DFT results

## fluorite-type niobium dihydride (Fm-3m, No. 225), neutral vacancy on the niobium sublattice, 24-site supercell, μ_Nb at the Nb-rich limit
SevenNet-0 (machine-learned potential) results
formation energy: 1.33 eV

## WSSe (P-6m2, No. 187), neutral native sulfur interstitial, 36-atom supercell, elemental reference states
WC results
remark: doubtful: it includes the strain energy of another functional's geometry
formation energy: 1.67 eV

## strontium nickel tungstate (100) (I4/m, No. 87), thickness t = 5.6 Å
DFT (PBE) results
remark: not the ground state
ionisation energy: 4.18 eV

## VScSi4 (110) (F222, No. 22), thickness t = 8.4 Å
vdW-DF-C09 results
work function Φ: 3.63 eV

## Ta4CN (P-3m1), Mo substituting for Ta (next to 3 C), 1 in 16
DFT (PBEsol) results
unit-cell edge length a: 3.092 angstrom
c: 9.663 angstrom
average distance from the dopant site to its 3 nearest neighbors: 2.144 angstrom
per-atom volume change ΔV/V0: -0.571 %

## rubidium chloride (Cmmm, No. 65), selenium replacing chlorine, -1.2% biaxial strain in the (110) plane, 1/16 doping
DFT (PBEsol) results
unit-cell edge length a: 5.432 angstrom
length of lattice vector b: 5.622 angstrom
c: 3.841 angstrom
average distance from the dopant site to its 8 nearest neighbors: 3.424 angstrom
per-atom volume change ΔV/V0: 1.427 %

## LaYO3 (P3m1), (11-20) surface, 3.8 Å film
SevenNet-l3i5 (machine-learned potential) results
E_surf: 0.84 J/m2

## Ti2GaAs3 (P-6m2), (11-20) surface, 3.6 Å film
r2SCAN meta-GGA results
work function Φ: 5.05 eV